Computed values

formula	space group	case	method	remark	result
HCHO adsorbed on Al-terminated θ-CuAl2(001)	-	-	optB88-vdW//rev-vdW-DF2	the same calculation in rev-vdW-DF2 missed its lab check on binding energies	ΔG of adsorption at 200 °C and a pressure of 10 Pa, harmonic adsorbate model -1.29 eV; ΔG of adsorption at 300 °C and a pressure of 10 Pa, harmonic adsorbate model -1.02 eV; ΔG of adsorption at 400 °C and a pressure of 10 Pa, harmonic adsorbate model -0.76 eV
amorphous InZnO_x (In/Zn = 1/1)	-	O atom (neighbours In at 2.05 Å (which has 5 O), In at 2.05 Å (5 O), In at 2.08 Å (6 O)), quenched structure 2, no defects, broadening of 1 eV, energy axis shifted so the ZnO peak matches experiment	r²SCAN with a full core hole	such values missed their lab check; a learned potential made the glass	O K-edge absorption onset at a cross section of 0.25 Mb 531.66 eV; centre of gravity of the oxygen K-edge X-ray absorption spectrum over 528–548 eV 538.47 eV; E<sub>peak</sub> (O K-edge XAS, peak 1 of 3) 535.0 eV; energy of the 2nd of 3 maxima in the oxygen K-edge X-ray absorption spectrum 538.5 eV; photon energy at the 3rd of 3 O K-edge absorption maxima 545.5 eV
dissociative electron capture by gaseous SnCl(OH)<sub>2</sub> to give Sn(OH)<sub>2</sub>⁻ and atomic chlorine	-	-	PBE0-D3(BJ)//ωB97X-D3(BJ)	not checked against measurements	thermochemical threshold at 0 K 1.35 eV
gaseous CH4	-	-	PBE0-D3(BJ)	-	magnitude of the electric dipole moment, μ 0.00 D; energy of the highest occupied molecular orbital (HOMO) -10.98 eV; calculated HOMO–LUMO energy gap 10.92 eV; zero-point energy, E<sub>ZPE</sub> 117.4 kJ mol⁻¹; standard entropy S° at 298 K 186 J/(mol K)
Co(0001) with 4.8 I per nm² on its terrace	-	etch step *CoI + *I → CoI2(g) (the Co is an adatom, and takes I from the terrace), 0.84 nm² cell	r²SCAN+rVV10	other bonds change too	Bader charge of the reacting I atom at the transition state -0.28 e
the reaction WOF3* → WF3* + O* on Si-terminated tetragonal WSi2(112)	-	-	r²SCAN+rVV10//rev-vdW-DF2	the same calculation in rev-vdW-DF2 missed its lab check; a much lower path may exist	activation barrier relative to the adsorbed reactant 1.48 eV
Al(acac)I2 adsorbed on Al/Rh-terminated RhAl(110)	-	acac: acetylacetonate	detailed balance with unit sticking on rev-vdW-DF2	this method missed its lab check on binding energies; an adsorbate has partly split; some starts fell apart, so it may be short-lived	log10(k<sub>des</sub>/s⁻¹) at 200 °C -14.2; log10(k<sub>des</sub>/s⁻¹) at 300 °C -8.7; log10(k<sub>des</sub>/s⁻¹) at 400 °C -4.8
cubic AlMo<sub>3</sub>	Pm-3n	off-center substitutional N at the Mo site	RPBE	not checked against measurements	relative formation energy of N (most stable site = 0) under extreme Mo-rich conditions, at which a native defect forms at no energy cost 1.79 eV; relative formation energy of N (most stable site = 0) under extreme Al-rich conditions, at which a native defect forms at no energy cost 1.16 eV; defect formation energy relative to the lowest-energy N site, with chemical potentials halfway between their extremes 1.47 eV
rutile (110) TiO<sub>2</sub>/GeO<sub>2</sub> SL	-	2 and 2 cation planes in turn, stress-free, space group Pmma, the ideal rutile cell's axes a ≤ b, single domain at 0 K and fixed strain	PBEsol	the same calculation in r2SCAN+rVV10 missed its lab check; the soft mode is very sensitive to the pseudopotentials; undoped rutile TiO2 comes out much too soft	average static permittivity ⟨ε<sub>s</sub>⟩ 187; out-of-plane ε<sub>s</sub> 30.0; static k-value in the a direction 43.3; ε<sub>b</sub>(0) 43.3; static k value in the c direction 474
MoBr<sub>4</sub>_ads on molybdenum (110)	-	-	detailed balance with unit sticking on r²SCAN+rVV10//rev-vdW-DF2	the same calculation in rev-vdW-DF2 missed its lab check on binding energies; some starts fell apart, so it may be short-lived	log10(k<sub>des</sub>/s⁻¹) at 200 °C -51.6; log10(k<sub>des</sub>/s⁻¹) at 300 °C -39.5; log10(k<sub>des</sub>/s⁻¹) at 400 °C -31.0
am-InGaZnO<sub>4</sub>	-	Ga atom (bonded to 4 O; 2.86 Å from the defect) at interstitial H (charge +1; as a hydroxyl; nearest metals Ga at 2.4 Å, In at 2.6 Å, Ga at 2.8 Å, Ga at 2.9 Å and Zn at 3.0 Å)	LAK on r²SCAN geometries	such values missed their lab check; a learned potential made the glass; includes a lasting rearrangement of the glass	NQCC C_Q for Ga-71 24.5 MHz
a shorted capacitor of wurtzite Al0.67Sc0.33N (0001) between Pt(111) electrodes	-	8 cation planes thick, ordered alloy with zigzag chains of the rarer cation, fcc Pt strained to fit the film, abrupt single-domain model, with 1/3 N removed and 1/3 O added for each outermost cation at its top interface, polarized away from the top interface	spin-polarized r²SCAN+rVV10 on geometries relaxed without spin	the same calculation in HSE06 missed its lab check	Φ<sub>n</sub> (P pointing away from the interface) 2.00 eV; Φ<sub>n</sub> (P pointing toward the interface) 2.21 eV; p-type SBH (polarization away from the interface) 1.35 eV; p-type Schottky barrier with polarisation pointing towards the interface 1.14 eV
zincblende InP	-	indium vacancy defect (Vac<sub>In</sub>), net magnetization 2 μB (q = -1), 1 μB (q = -2)	DD-r²SCAN	the same atoms are lower as another defect; the spin is unsure; the carrier changes its orbital on the way; from an extrapolated curve; such barriers missed their lab check, and real ones can be far lower	electron capture barrier from Marcus theory (initial charge state -1) 0.16 eV; Marcus barrier for hole capture in charge state -2 0.14 eV
gaseous InMe3(C2H4)	-	name: (ethylene)trimethylindium	ωB97M-V without VV10//ωB97X-D3(BJ)	-	μ<sub>tot</sub> 1.74 D
ferroelectric orthorhombic (Pca2_1) HfO<sub>2</sub> with 1.56% uncompensated oxygen vacancies (per O site)	-	Hf<sub>32</sub>O<sub>63</sub> supercell, +2% biaxial strain in the (001) film plane	PBEsol	not checked against measurements	lattice parameter a 5.331 angstrom; b lattice parameter 5.117 angstrom; unit-cell edge c 4.972 angstrom
β-Ga<sub>2</sub>O<sub>3</sub>	C2/m	magnesium interstitial defect (Mg<sub>i</sub>), chemical potentials referenced to the elemental phases	HSE06	a lower state may be missing; not checked against measurements	midgap formation energy -1.83 eV; equilibrium charge state for a mid-gap Fermi level 2 e; charge-state +2 formation energy (E<sub>F</sub> at the VB maximum) -6.06 eV